DFT results

- clean amorphous Al2O3 surface, surface Al atom (bonded to 3 O, and to Cl of the adsorbate; 0.2 Å below the adsorbate-free surface's top heavy atom) beside intact adsorbed ZrCl4, adsorbed at a surface density of 0.90 × 10¹⁴ per cm²: PBEsol ΔSCF on r2SCAN+rVV10 geometries (remark: its lab check passed, but had no case like this; one small patch, and a learned potential made the glass; at best metastable, as a reacted form is lower) XPS chemical shift of Al 2p3/2 from the substrate component 0.06 eV